Crystal & Symmetry & System & Theory & Remark & Result \\
\hline
HfZrO4 & Pc & Sr on Hf's site next to Ta on Hf's site, polar orthorhombic phase, Hf and Zr in alternate (001) planes, charge 0, spin 1/2, about C1 symmetry, nucleus: O with 1 O at 2.08 Å, 2 Zr at 2.20 to 2.33 Å and 2 Hf at 2.21 to 2.24 Å, 2.08 Å from the atom with the most spin & r²SCAN on HSE06 geometries & this charge is never the stable one; in a test radical the isotropic part was over 25% off the all-electron value & isotropic ¹⁷O hyperfine coupling a -87.1 MHz; axial ¹⁷O hyperfine coupling b (A∥ = a + 2b) -58.6 MHz \\
magnesia (MgO) & - & defect pair of a substitutional F impurity at the O site and a substitutional F impurity at the O site (FO–FO), charge +1, spin 1/2, about D2h symmetry, nucleus: O with 6 Mg at 2.09 to 2.14 Å, 2.09 Å from the atom with the most spin, mean of 4 alike & r²SCAN on HSE06 geometries & this charge is never the stable one; in a test radical the isotropic part was over 25% off the all-electron value & isotropic ¹⁷O hyperfine coupling a -79.0 MHz; axial ¹⁷O hyperfine coupling b (A∥ = a + 2b) -2.85 MHz \\
alpha-aluminum oxide & - & defect pair of a substitutional Mg impurity at the Al site and a substitutional Y impurity at the Al site (MgAl–YAl), charge +2, spin 3/2, about C1 symmetry, nucleus: O with 2 Al at 1.91 to 1.92 Å, 1 Mg at 2.00 Å, 1 Y at 2.12 Å and 1 O at 2.18 Å, 2.62 Å from the atom with the most spin & HSE06 hybrid DFT & - & isotropic ¹⁷O hyperfine coupling a -22.9 MHz; axial ¹⁷O hyperfine coupling b (A∥ = a + 2b) -16.1 MHz; quadrupole coupling eQVzz/h of ¹⁷O -4.67 MHz; field-gradient asymmetry η 0.78; net spin on the atom (in its Voronoi cell) 0.298 electrons; net s spin on the atom (in its PAW sphere) 0.010 electrons \\
monoclinic zirconium dioxide & - & defect pair of a substitutional Al impurity at the Zr site and a substitutional Ga impurity at the Zr site (AlZr–GaZr), charge -1, spin 1/2, about C1 symmetry, nucleus: O with 1 Ga at 1.91 Å and 2 Zr at 2.13 to 2.19 Å, 2.56 Å from the atom with the most spin & PBEsol on HSE06 geometries & this charge is never the stable one & isotropic ¹⁷O hyperfine coupling a -13.5 MHz; axial ¹⁷O hyperfine coupling b (A∥ = a + 2b) -20.3 MHz; quadrupole coupling eQVzz/h of ¹⁷O -3.44 MHz; net spin on the atom (in its Voronoi cell) 0.128 electrons \\
tetragonal STO & No. 140 & substitutional Ir impurity at the Ti site (IrTi), charge +2, spin 3/2, about C1 symmetry, nucleus: O with 1 Ir at 1.91 Å, 1 Ti at 2.08 Å and 2 Sr at 2.68 to 2.77 Å, 1.91 Å from the atom with the most spin, mean of 2 alike & DD-PBE0 on HSE06 geometries & some of the distortion may be the host's own & isotropic ¹⁷O hyperfine coupling a -3.51 MHz; axial ¹⁷O hyperfine coupling b (A∥ = a + 2b) 5.37 MHz; quadrupole coupling eQVzz/h of ¹⁷O -5.08 MHz; net spin on the atom (in its Voronoi cell) 0.194 electrons \\
low quartz (silicon dioxide) & - & defect pair of a substitutional Ge impurity at the Si site and interstitial Cu (Ge_Si–Cu_i), charge 0, spin 1/2, about C1 symmetry, nucleus: O with 1 Si at 1.61 Å, 1 Cu at 1.93 Å and 1 Ge at 2.09 Å, 1.93 Å from the atom with the most spin & r²SCAN on HSE06 geometries & this charge is never the stable one; in a test radical the isotropic part was over 25% off the all-electron value & isotropic ¹⁷O hyperfine coupling a -180 MHz; axial ¹⁷O hyperfine coupling b (A∥ = a + 2b) -31.2 MHz \\
ferroelectric orthorhombic hafnia & - & substitutional Ti impurity at the Hf site (TiHf), charge -1, spin 1/2, about C1 symmetry, nucleus: O with 1 Ti at 2.03 Å and 2 Hf at 2.10 Å, 2.03 Å from the atom with the most spin & r²SCAN on HSE06 geometries & the electron may be partly the host's own; in a test radical the isotropic part was over 25% off the all-electron value & isotropic ¹⁷O hyperfine coupling a 2.96 MHz; axial ¹⁷O hyperfine coupling b (A∥ = a + 2b) -1.59 MHz \\
beta-Ga2O3 & C2/m & Fe on Ga's site next to Sn on Ga's site, charge +1, spin 5/2, on the Ga site with 6 O at a mean 2.00 Å and the Ga site with 6 O at a mean 2.00 Å, about C1 symmetry, nucleus: O with 2 Ga at 1.84 to 1.94 Å and 1 Fe at 1.96 Å, 1.96 Å from the atom with the most spin & r²SCAN on HSE06 geometries & in a test radical the isotropic part was over 25% off the all-electron value & isotropic ¹⁷O hyperfine coupling a -15.4 MHz; axial ¹⁷O hyperfine coupling b (A∥ = a + 2b) -2.52 MHz \\
tetragonal rutile stannic oxide & - & rhenium substitutional on tin, charge +2, spin 1/2, about D2h symmetry, nucleus: O with 3 Sn at 2.06 to 2.07 Å, 3.61 Å from the atom with the most spin, mean of 4 alike & PBEsol on HSE06 geometries & - & isotropic ¹⁷O hyperfine coupling a -0.46 MHz; axial ¹⁷O hyperfine coupling b (A∥ = a + 2b) -0.34 MHz; quadrupole coupling eQVzz/h of ¹⁷O 6.61 MHz; net spin on the atom (in its Voronoi cell) 0.001 electrons \\
hafnon (hafnium orthosilicate) & - & defect pair of a substitutional Al impurity at the Si site and a substitutional N impurity at the O site (AlSi–NO), charge +3, spin 1/2, about C1 symmetry, nucleus: O with 1 Si at 1.63 Å and 2 Hf at 2.14 to 2.22 Å, 3.14 Å from the atom with the most spin & r²SCAN on HSE06 geometries & in a test radical the isotropic part was over 25% off the all-electron value & isotropic ¹⁷O hyperfine coupling a -1.84 MHz; axial ¹⁷O hyperfine coupling b (A∥ = a + 2b) -1.17 MHz \\
anatase titania & - & substitutional Mn impurity at the Ti site (MnTi), charge 0, spin 3/2, about D2d symmetry, nucleus: O with 1 Mn at 1.90 Å and 2 Ti at 1.93 to 1.99 Å, 1.9 Å from the atom with the most spin, mean of 4 alike & r²SCAN on HSE06 geometries & in a test radical the isotropic part was over 25% off the all-electron value & isotropic ¹⁷O hyperfine coupling a -1.52 MHz; axial ¹⁷O hyperfine coupling b (A∥ = a + 2b) 2.38 MHz \\
InGaZnO4 & P2/m & W on Ga's site, Ga and Zn ordered in rows, charge +2, spin 1/2, about Cs symmetry, nucleus: O with 1 W at 1.86 Å and 2 Zn at 2.06 Å, 1.86 Å from the atom with the most spin & r²SCAN on HSE06 geometries & sensitive to the k-mesh; in a test radical the isotropic part was over 25% off the all-electron value & isotropic ¹⁷O hyperfine coupling a -9.01 MHz; axial ¹⁷O hyperfine coupling b (A∥ = a + 2b) -11.3 MHz \\
cubic yttria & No. 206 & defect pair of a substitutional N impurity at the O site and a substitutional N impurity at the O site (NO–NO), charge -1, spin 1/2, about C2 symmetry, nucleus: O with 4 Y at 2.28 to 2.32 Å, 4.59 Å from the atom with the most spin, mean of 2 alike & PBEsol on HSE06 geometries & this charge is never the stable one & isotropic ¹⁷O hyperfine coupling a -4.31 MHz; axial ¹⁷O hyperfine coupling b (A∥ = a + 2b) -2.11 MHz; quadrupole coupling eQVzz/h of ¹⁷O -0.70 MHz; net spin on the atom (in its Voronoi cell) 0.014 electrons \\